When the band of the Si-O stretch of O bonded to Hf and Si (the higher in wavenumber of 2 such; one mode per cell) at the reacting site before the step O-H* + (O)2Hf(C5H5)(NMe2)* → (O)3Hf(C5H5)* + HNMe2 (earlier: HfCp(NMe2)3 binds at O-H and loses NMe2 as HNMe2, then the grafted group loses NMe2 as HNMe2 to another O-H) on a-SiO2 with 4.1 surface OH sites per nm² (1.5 nm² supercell) is calculated with rev-vdW-DF2 (remark: such values missed their lab check in r2SCAN+rVV10; one small patch, and a learned potential made the glass), the harmonic vibrational wavenumber ν̃ is 999 cm⁻¹.
We ran GGA-PBEsol on the band of the Ru-O stretch of O bonded to Ru and W (one mode per cell) at the reacting site after the step WF6 → WF5* + F* on Ru(0001)-(2×2)-O (hcp hollow, 1/4 ML) (1.0 nm² supercell) (remark: such values missed their lab check in r2SCAN+rVV10; the product may have lower forms) and found that its harmonic vibrational wavenumber ν̃ is 393 cm⁻¹.
We ran GGA-PBEsol on the band of the O-H stretch of weakly hydrogen-bonded OH bonded to Si (one mode per cell) at the reacting site after the step O-H* + HfCl4 → O-HfCl3* + HCl on Si(111), with one OH on each top Si atom (1.2 nm² cell) (remark: an idealized termination; the product may have lower forms) and found that its harmonic vibrational wavenumber ν̃ is 3396 cm⁻¹.
When the band of the C-C stretch of CH2 bonded to C and Ru (mixed with the umbrella of CH3 bonded to C; scissor of CH2 bonded to C and Ru; the higher in wavenumber of 2 such; one mode per cell) at the reacting site after the step Ru(dmbd)(CO)3 → Ru(dmbd)(CO)2* + CO (dmbd = 2,3-dimethylbutadiene) on β-Si3N4(0001) (NH2: 6.0 nm⁻², NH: 6.0 nm⁻²) (1.5 nm² supercell) is calculated with rev-vdW-DF2 (remark: such values missed their lab check in r2SCAN+rVV10; the product may have lower forms), the harmonic vibrational wavenumber ν̃ is 1311 cm⁻¹.
We ran rev-vdW-DF2 on the band of the O-H stretch of hydrogen-bonded OH bonded to two Hf (one mode per cell) at the reacting site before the step O-H* + SiMe3(NMe2) → O-SiMe3* + HNMe2 on a-HfO2 with 6.7 surface OH sites per nm² (1.2 nm² supercell) (remark: such values missed their lab check in r2SCAN+rVV10; one small patch, and a learned potential made the glass) and found that its harmonic vibrational wavenumber ν̃ is 3329 cm⁻¹.
We ran r²SCAN on a Ca-for-Ga substitution complexed with Be in an interstitial position in wurtzite gallium mononitride (charge +1, C1 but nearly Cs symmetry, local vibrational mode: the highest of 9 found about its light atoms, mainly a stretch of N-Be) (remark: further local modes may be missing) and found that its ω_harm is 1005 cm⁻¹ and its harmonic vibrational frequency with one ¹⁴N atom 1.59 Å from the defect's Be replaced by ¹⁵N is 996 cm⁻¹.
We ran r²SCAN on substitutional B complexed with substitutional N in diamond-cubic germanium (at the measured lattice, charge 0, C3v symmetry, local vibrational mode: the 3rd highest of 3) and found that its ω_harm is 352 cm⁻¹, its harmonic frequency calculated in the 64-atom host supercell with one k-point is 350 cm⁻¹ and its harmonic LVM frequency for ¹⁰B instead of ¹¹B at the defect B site is 367 cm⁻¹.
When a C-for-N substitution complexed with a C-for-N substitution in 2H-aluminium nitride (charge +4, Cs symmetry, local vibrational mode: the only one, mainly a stretch of C-C) is calculated with RPBE at r²SCAN's lattice, the ω_harm is 1727 cm⁻¹.